Calculated properties

Crystal; Symmetry; Case; Theory; Remark; Result
Bi2PbSeTe3; Pm, no. 6; -; rev-vdW-DF2; -; calculated E_gap 0.4 eV
Al4AsCs4Te7; P1, no. 1; dopants close together; HSE12s; -; "calculated widest gap in the density of states around E_F 2.425 eV; calculated highest occupied to lowest unoccupied eigenvalue gap 2.425 eV"
AsCsH (010) surface; C2/m, no. 12; 11.3 Å thick; GGA-PBEsol; -; calculated E_gap 0.4 eV
AlCo2W (110) surface; P4/mmm, no. 123; 5.7 Å thick; MACE-MPA-0 (machine-learned potential); -; surface energy per unit area 2.5 J/m2
CY2 electride; R-3m, no. 166; neutral vacancy on the yttrium sublattice (VY), 36-atom host supercell; r²SCAN; -; average DOS within approximately ±0.4 eV of the Fermi level 0.672 states/eV per atom
Al2Ga3N2P3; Cm, no. 8; -; PET-OMAD-S (machine-learned potential); -; enthalpy of formation -0.5 eV atom⁻¹
Rb2S4SrZn2; C2/m, no. 12; -; r²SCAN; -; enthalpy of formation -1.5 eV atom⁻¹
ClLaO2Pb (010) surface; P21/m, no. 11; 8.2 Å thick; HSE; -; calculated lowest direct bandgap 4.068 eV
BaIn2Ir (11-20) surface; R3m, no. 160; 7.0 Å thick; r²SCAN; -; average DOS within approximately ±0.2 eV of the Fermi level 0.402 states/eV per atom
MnN2W; P63/mmc, no. 194; neutral vacancy on the nitrogen sublattice (VN), supercell size: 32 atoms, reference: pure elements; GGA-PBEsol; -; energy of formation 2.2 eV
BaPt2In; P63/mmc; -; HISS; doubtful; average DOS within approximately ±0.4 eV of the Fermi level 0.303 states/eV per atom
Nb2W2Ge3Si5; Pmm2; neutral Ge vacancy (site 3 of 3), 24-atom cell, from the pure elements; r²SCAN; -; energy of formation 2.6 eV
Co3FeN; R-3m, no. 166; -; GGA-PBEsol; -; "average DOS within approximately ±0.4 eV of the Fermi level 0.903 states/eV per atom; spin polarization around the Fermi energy -65.15 %; largest single-site spin moment (m_max) 3.035 μ_B"
Mg4Pd2GaAl; P-6m2; Au substituting for Pd (next to 3 Al and 8 Mg), 1 in 8; GGA-PBEsol; doubtful; average DOS within approximately ±0.4 eV of the Fermi level 0.258 states/eV per atom
Bi2LaY; R-3m, no. 166; bismuth-site germanium (GeBi), 1 of 14 replaced; HSE; -; substitutional energy 1.0 eV
Li2S3Si; Cmc21, no. 36; -; PET-OMAD-S (machine-learned potential); -; "Voigt–Reuss–Hill shear modulus 16.26 GPa; Young's modulus (Voigt–Reuss–Hill average) 42.78 GPa; isotropic Poisson ratio (VRH) 0.315; polycrystalline longitudinal sound velocity 5.504 km/s; transverse sound velocity v_t of the polycrystalline aggregate 2.859 km/s; Debye temperature from elastic constants 355.6 K"
Sn4GeS5Se5; -; neutral S vacancy (site 1 of 5) in a sheet, 30-atom cell; GGA-PBEsol; doubtful: the moment doesn't fit the electron count, so bands are partly filled on this k-mesh; "net μ_spin per cell 0.667 μ_B; largest single-site spin moment (m_max) 0.097 μ_B"
Mo2N3Ti2 (100) surface; I4/mmm, no. 139; 6.3 Å thick; vdW-DF3-opt1; doubtful: it includes the strain energy of another functional's geometry; surface energy per unit area 2.1 J/m2
Ba2Ca7Se3Te6; Cm, no. 8; -; r2SCAN0; -; calculated E_gap 3.2 eV
Hf3Se4Te4Ti; P3m1, no. 156; hafnium-site scandium (ScHf) (next to 3 Se and 3 Te), 1 of 9 replaced; rVV10; -; average DOS within approximately ±0.4 eV of the Fermi level 0.346 states/eV per atom
FeNiPt2; P4/mmm, no. 123; nickel-site indium (InNi), 1 of 8 replaced; PET-OMat-S (machine-learned potential); -; substitutional energy 0.0 eV
V2Sn3Se10; C2/m; sheet, 1 layer; r2SCAN+D3(BJ); -; net magnetic moment μ 0.1 μB/atom
Cd2S2SeSn (11-20) surface; P3m1, no. 156; 7.9 Å thick; HISS; -; E_vac − E_CBM 3.6 eV
CoCrP2; P21/m, no. 11; -; r²SCAN; -; smallest interatomic separation 2.232 Å
F3Ni; -; film, in (11-20) orientation,, thickness ≈ 10 Å, Br substituted for the outermost F; HSE; -; net magnetic moment μ 0.4 μB/atom
Ga2Sn2Bi; I4/mmm; (100) surface, 7.7 Å film; TM; doubtful; average DOS within approximately ±0.2 eV of the Fermi level 0.377 states/eV per atom
HfMgPt2Sb2; Fdd2, no. 43; -; TPSSh; -; "calculated widest gap in the density of states around E_F 0.268 eV; calculated highest occupied to lowest unoccupied eigenvalue gap 0.268 eV"
Br4Cl2PdRb2; I4/mmm, no. 139; -; sX-LDA; -; calculated lowest direct bandgap 1.303 eV
CoLa4Te2 (100) surface; I4/mmm, no. 139; 9.7 Å thick; GGA-PBEsol; -; average DOS within approximately ±0.2 eV of the Fermi level 1.058 states/eV per atom
As2K3Na2Rb (11-20) surface; P3m1, no. 156; 5.3 Å thick; HLE16; -; calculated E_gap 0.6 eV
Fe3Ni7Pt2; P4/mmm, no. 123; neutral vacancy on the nickel sublattice (VNi) (next to 4 Fe, 6 Ni and 2 Pt), 48-atom host supercell; GGA-PBEsol; -; "average DOS within approximately ±0.4 eV of the Fermi level 0.910 states/eV per atom; spin polarization around the Fermi energy -53.10 %; net μ_spin per cell 56.37 μ_B; largest single-site spin moment (m_max) 3.043 μ_B"
O5Ta2; Cmmm, no. 65; tantalum-site rhodium (RhTa), 1 of 12 replaced; optB88-vdW; -; "net μ_spin per cell 2 μ_B; largest single-site spin moment (m_max) 0.830 μ_B"